compound; case; functional; remark; formation energy with Fermi level in mid gap [eV]; most stable charge with Fermi level in mid gap [e]
macedonite (lead titanium oxide); point defect H_O, Wyckoff site 1b, CN = 1 (Ti), d_avg = 1.76 Å, elemental reservoirs; r²SCAN with HSE06 band edges; not checked against measurements; 3.74; 1